Computed values

amorphous InGaZnO_x (In/Ga/Zn molar ratio 4/1/1), O atom (of those within 4 Å) whose 1s level changes most at interstitial H (charge -1) by LAK ΔSCF on r2SCAN geometries (remark: not checked against measurements; a learned potential made the glass; without the cell's charged background, about 0.2 eV higher per unit of positive charge; some sites aren't minima in HSE06; some sites include a lasting rearrangement of the glass; most sites probably have a lower form) → ΔEB(O 1s) relative to the O average in the defect-free film (mean of the 3 sites coordinated to 3 In) -0.30 eV, ΔEB(O 1s) relative to the O average in the defect-free film (mean of the 4 sites coordinated to 4 In) -0.20 eV, ΔEB(O 1s) averaged over the 3 sites with a first coordination shell of 1 In and 2 Ga, measured from the mean O value in the film without defects 0.39 eV
amorphous InGaZnO_x (In/Ga/Zn molar ratio 5/1/6), O atom (of those within 4 Å) whose 1s level changes most at interstitial H (charge -1) by HSE06 ΔSCF on r2SCAN geometries (remark: not checked against measurements; a learned potential made the glass; without the cell's charged background, about 0.2 eV higher per unit of positive charge; some sites include a lasting rearrangement of the glass; most sites probably have a lower form) → mean O 1s core-level binding-energy shift over 28 sites (relative to the O mean in the defect-free film) -0.08 eV, ΔBE(O 1s) relative to the O mean in the defect-free film (min of 28 sites) -0.95 eV, shift in O 1s core-electron binding energy (ΔCEBE) from the O average of the film without defects, maximum of 28 sites 0.84 eV, ΔEB(O 1s) averaged over the 5 sites with a first coordination shell of 1 In and 3 Zn, measured from the mean O value in the film without defects -0.01 eV
amorphous In-Ga-Zn oxide (In:Ga:Zn = 1:2:1), O atom (of a hydroxyl; neighbours Ga at 1.90 Å (which has 4 O), Ga at 1.95 Å (5 O); H at 0.967 Å; 0.97 Å from the defect) at interstitial H (charge +1; as a hydroxyl; nearest metals Ga at 2.4 Å, Ga at 2.5 Å, Zn at 2.9 Å, In at 3.1 Å and Ga at 3.2 Å) by r2SCAN ΔSCF (remark: a learned potential made the glass; without the cell's charged background, about 0.2 eV higher per unit of positive charge) → O 1s core-level shift (CLS) from the mean O binding energy in the pristine film 2.20 eV
amorphous InGaZnO4 with an amorphous Al2O3 overlayer, O atom (bonded to 3 Al at 1.82 to 2.13 Å and 1 In at 2.13 Å; bonded to the added In; 4.0 Å into the amorphous Al2O3 from the interface) at In on Al's site (charge 0; 5.1 Å into the amorphous Al2O3 from the interface) in a stack by r2SCAN ΔSCF on HSE06 geometries (remark: atoms' shifts narrowly missed their lab check; one small model of the interface) → O 1s BE shift (reference: mean peak position inside the amorphous Al2O3, defect absent) 0.59 eV
amorphous In3GaZn2O8 with an amorphous Al2O3 overlayer, O atom (bonded to 1 N at 1.42 Å and 2 In at 2.17 to 2.23 Å; bonded to the added N; 6.9 Å into the amorphous In3GaZn2O8 from the other interface) at an O vacancy with added N (charge +4; spin moment 1 μB; 6.9 Å into the amorphous In3GaZn2O8 from the interface) in a stack by HSE06 ΔSCF (remark: atoms' shifts narrowly missed their lab check; one small model of the interface; the mean of any spin-split line; includes a wider rearrangement of the stack; an unsure alignment; atoms move off their sites) → O 1s BE shift (reference: mean peak position inside the amorphous In3GaZn2O8, defect absent) 3.32 eV
am-In2O3, O atom (neighbours In at 2.20 Å (which has 4 O), In at 2.23 Å (6 O), In at 2.32 Å (5 O), In at 2.42 Å (5 O); 2.43 Å from the defect) at an O vacancy holding one H (charge +1; as H on metal; the missing O was bonded to 3 In; nearest metals In at 2.1 Å, In at 2.2 Å, In at 2.3 Å, In at 3.1 Å and In at 3.2 Å) by HSE06 ΔSCF on r2SCAN geometries (remark: not checked against measurements; a learned potential made the glass; without the cell's charged background, about 0.2 eV higher per unit of positive charge) → O 1s core-level shift (CLS) from the mean O binding energy in the pristine film -0.37 eV
HfO2 (amorphous) on MoS2 (monolayer), O atom (bonded to 5 Hf at 2.13 to 2.79 Å; 2.3 Å from the defect's centre; 6.1 Å into the amorphous HfO2 from the other interface) at an O vacancy (charge +2; 6.1 Å into the amorphous HfO2 from the interface) in a stack by r2SCAN ΔSCF on HSE06+D3(BJ) geometries (remark: atoms' shifts narrowly missed their lab check; one small model of the interface; includes a wider rearrangement of the stack) → O 1s core-level shift relative to the same atom in the defect-free structure 0.45 eV
bare 4H-SiC(11-20), O atom (in C2H5O; bonded to C, and to Si of the surface) of reacted EtOH (split into C2H5O (on Si) and H (on C)), coverage 0.93 per nm² by PBEsol ΔSCF on r2SCAN+rVV10 geometries (remark: not checked against measurements; other products may be lower) → core-level O 1s binding-energy shift relative to O bonded to H and C in gaseous EtOH -2.20 eV
amorphous InGaZnO_x (In/Ga/Zn molar ratio 2/1/3), O atom (of a hydroxyl; neighbours Zn at 2.05 Å (which has 4 O), Zn at 2.13 Å (4 O), In at 2.29 Å (6 O); H at 0.967 Å; 0.97 Å from the defect) at interstitial H (charge -1; as a hydroxyl; nearest metals Zn at 2.5 Å, Zn at 2.6 Å, In at 2.8 Å, Ga at 3.0 Å and In at 3.2 Å) by r2SCAN ΔSCF (remark: a learned potential made the glass; it may ionize in a larger cell; metals trap two of the electrons, and in HSE06 such forms are almost never as stable as charge +1; includes a lasting rearrangement of the glass; without the cell's charged background, about 0.2 eV higher per unit of positive charge) → O 1s core-level shift (CLS) from the mean O binding energy in the pristine film 1.65 eV
HfO2/SiO2 gate stack on Si(001), O atom (bonded to 3 Hf at 2.04 to 2.10 Å; 2.5 Å from the defect's centre; 3.3 Å into the amorphous HfO2 from the SiO2/HfO2 interface nearest the channel's upper face) at an O vacancy (charge 0; 1.1 Å into the amorphous HfO2 from the SiO2/HfO2 interface nearest the channel's upper face) in a stack by HSE06 ΔSCF (remark: atoms' shifts narrowly missed their lab check; one small model of the interface; includes this model's interface dipole) → O 1s CLS vs. the average BE in the interior of the defect-free a-SiO2 layer atop the channel -1.57 eV
amorphous In-Ga-Zn oxide (In:Ga:Zn = 3:2:1), O atom (neighbours Zn at 1.90 Å (which has 4 O), In at 2.08 Å (5 O), In at 2.10 Å (6 O)), defect-free, quenched sample 6 by HSE06 ΔSCF on r2SCAN geometries (remark: not checked against measurements; a learned potential made the glass) → O 1s core-level shift (CLS) from the mean O binding energy in the pristine film -0.93 eV
orthorhombic Hf0.5Zr0.5O2 between W(001) electrodes with 6.0 more O per nm², O atom (bonded to 1 Al at 1.84 Å, 2 Zr at 2.12 to 2.29 Å and 1 W at 2.31 Å; bonded to the added Al; 1.4 Å outside the electrode's outer plane that the polarization points towards) at Al on W's site (0.6 Å outside the electrode's outer plane that the polarization points towards) in a stack by r2SCAN ΔSCF (remark: atoms' shifts narrowly missed their lab check; one small model of the interface; the stack has a lower, rebuilt form) → O 1s core-level shift relative to the same atom in the defect-free structure -0.33 eV
SiO2 on Si(001), O atom (bonded to 2 Si at 1.59 to 1.63 Å with an angle of 143°; 3.9 Å from the defect's centre; 0.2 Å into the Si from the interface) at C on Si's site with added H (charge -1; 3.8 Å into the Si from the interface) in a stack by r2SCAN ΔSCF on HSE06 geometries (remark: atoms' shifts narrowly missed their lab check; one small model of the interface) → O 1s core-level shift relative to the same atom in the defect-free structure -0.64 eV
hydroxylated (0001) surface of hexagonal La2O3 with 10.0 OH groups per nm², O atom (bonded to H and C, and to La of the surface; donating an H bond to O) of intact adsorbed acetylacetone (enol), coverage 0.83 per nm² by HSE06 ΔSCF on r2SCAN+rVV10 geometries (remark: its lab check passed, but had no case like this; one of several forms of this termination; the surface is metastable, as it has a lower form; the substrate's O line converged slowly; at best metastable, as a reacted form is lower; a bond of the surface opens; a little less sure, as it converged slowly) → O 1s BE shift from the substrate signal 3.62 eV
HfO2-covered Si(001), O atom (bonded to 3 Hf at 1.98 to 2.27 Å; 3.7 Å from the defect's centre; 2.1 Å into the amorphous HfO2 from the interface) at an O vacancy (charge +2; 2.7 Å into the amorphous HfO2 from the interface) in a stack by PBEsol ΔSCF on HSE06 geometries (remark: atoms' shifts narrowly missed their lab check; one small model of the interface; includes a wider rearrangement of the stack; atoms move off their sites) → O 1s core-level shift relative to the same atom in the defect-free structure 0.52 eV, contribution of initial-state effects to the oxygen 1s XPS shift compared with the same atom without the defect 0.65 eV, ΔEB^final(O 1s), screening term only, vs. the same atom without the defect -0.13 eV
bare (0001)-oriented cobalt surface, O atom (in CH2O; bonded to C, and to 3 Co of the surface) of the adsorbed product of the step OMe* → H2C=O* + H* (earlier: OMe is adsorbed alone), coverage 1.19 per nm² by r2SCAN ΔSCF on r2SCAN+rVV10 geometries (remark: not checked against measurements; the product may have lower forms) → core-level O 1s binding-energy shift (relative to O bonded to H and C in gaseous MeOH, after adding the adsorbate-free surface's work function) -2.85 eV, initial-state part of the O 1s shift (relative to O bonded to H and C in gaseous MeOH, after adding the adsorbate-free surface's work function) 2.24 eV, final-state (screening) part of the O 1s shift (relative to O bonded to H and C in gaseous MeOH, after adding the adsorbate-free surface's work function) -5.09 eV